Calculated properties

According to MVS, MgSb2 (space group Immm) has a D(E) averaged from about 0.2 eV below to about 0.2 eV above EF of 0.340 states/eV per atom.
According to LDA, Rh2InSn (space group P4/mmm) has a D(E) averaged from about 0.2 eV below to about 0.2 eV above EF of 0.490 states/eV per atom.
At the GGA-PBEsol level, VCrPt4 (space group Pmmm) (-3% uniaxial strain along [010]) shows a D(E) averaged from about 0.2 eV below to about 0.2 eV above EF of 0.780 states/eV per atom, a DOS spin polarization near EF of 11.81 %, a largest single-site spin moment (m_max) of 1.140 Bohr magnetons, a ΔE vs. the undeformed cell of 9.262 meV atom⁻¹ and a uniaxial stress σ (positive in tension) of -6.870 GPa.
At the LDA level, MgTiNi2 (space group Fm-3m) shows a D(E) averaged from about 0.2 eV below to about 0.2 eV above EF of 0.784 states/eV per atom and a ⟨vF⟩ of 3.890 10⁵ m/s.